| Compound | Space group | Method | Net magnetic moment [μB per atom] |
|---|---|---|---|
| trigonal CaIr2As2 | P3221, No. 154 | r2SCAN | 0.0 |